Computed values

According to ωB97M-V//ωB97X-D3(BJ), the unimolecular decomposition of NbF₅(AsH₃)(g) to NbF₄(AsH₃)(g) and F(g) (remark: not checked against measurements) has a bond cleavage energy at 0 K of 5.25 eV.
At the HSE06 ΔSCF on r²SCAN+rVV10 geometries level, a C atom (in C3H5O2; bonded to 2 O and C) of reacted EtCOOH (split into C3H5O2 (on Hf) and H (on O)) on hydroxylated monoclinic HfO₂(-111) surface (2.3 terminal OH/nm², 2.3 bridging OH/nm²) (adsorbed at an areal density of 0.76/nm²) (remark: not checked against measurements; other products may be lower; less sure, as electrons probably drifted into a level that the hole pulls down) shows a core-level C 1s binding-energy shift (relative to C bonded to 2 O and C in gaseous EtCOOH) of -1.12 eV.
At the rev-vdW-DF2 level, the reaction Al(Me-amd)(C2H5)* → Al(C2H5)* + Me-amd* on Al/Rh-terminated RhAl(110) (Me-amd: N,N'-dimethylacetamidinate) (remark: this method puts whole depositions too far uphill) shows a reaction energy at infinite separation of the adsorbed species of 0.18 eV.
According to DFT-HSE06, fluorine incorporated in place of oxygen in an amorphous oxide of In, Ga and Zn in the atomic ratio 1:1:2 (n-type limit (EF at the CBM), chemical potentials set by ½F₂ and ½O₂, original first shell of the O site: Ga at 1.82 Å, Zn at 1.96 and 1.97 Å) (remark: a learned potential made the glass; not checked against measurements; one site in one model) has an energy required to form the defect in charge state +1 of -0.65 eV and an energy required to form the defect in charge state -1 of 1.30 eV.
According to transition-state theory with Eckart tunneling on PBE0-D3(BJ)//ωB97X-D3(BJ), the gas-phase reaction Co(tmeda)Cl₂ + Si₂H₆ → CoH(tmeda)Cl + SiH₃SiH₂Cl (tmeda: tetramethylethylenediamine) (remark: not checked against measurements) has a log₁₀ of the rate coefficient in cm³ molecule⁻¹ s⁻¹ at 100 °C in the high-pressure limit of -27.9, a log₁₀ of the rate coefficient in cm³ molecule⁻¹ s⁻¹ at 200 °C in the high-pressure limit of -25.2, a log₁₀ of the rate coefficient in cm³ molecule⁻¹ s⁻¹ at 300 °C in the high-pressure limit of -23.4 and a log₁₀ of the rate coefficient in cm³ molecule⁻¹ s⁻¹ at 400 °C in the high-pressure limit of -22.2.
According to DFT-r2SCAN, an O atom (bonded to 4 In; 2.71 Å from the defect) at an O vacancy holding two H (charge 0; as two H on metals; the missing O was bonded to 4 In; nearest metals In at 1.8 Å, In at 2.4 Å, In at 2.5 Å, In at 3.1 Å and In at 3.7 Å) in In₂O₃ (amorphous) (remark: such values missed their lab check; a learned potential made the glass) has a ¹⁷O NMR quadrupolar coupling parameter C_Q of 2.89 MHz and an asymmetry ηQ of the quadrupole coupling tensor of 0.82.
At the PBE0-D3(BJ) level, the gas-phase reaction Al(CH2CHCH2)I2 → AlHI2 + CH2CCH2 (remark: not checked against measurements) shows a reaction enthalpy at 298 K of 182.5 kJ/mol and a reaction entropy ΔS at T = 298 K and p = 1 bar of 152 J/(mol K).
According to LDA on r²SCAN+rVV10 geometries, an Sc_Al–V_N pair at the 180° domain wall lying in the (21-30) plane of wurtzite AlN (IDB* domain wall, kink-to-kink distance 2½ cells, step carried by the kinks already present, charge +1, two-site defect at (0.333, 0.667, 0) and (0.667, 0.333, 0) of the nonpolar parent unit cell, planar defect density of 1 per 82 Å² of wall) (remark: not checked against measurements; uncorrected for its images' field, which can attract the wall) has a domain-wall step barrier through the defect, easier direction of 0.192 eV, an energy barrier for the DW to step through the point defect, hard direction of motion of 0.195 eV, a ΔE_barrier for the DW to pass the defect, overall, easier direction of 1.364 eV and an overall activation energy for the domain wall to cross the defect, harder direction of 1.368 eV.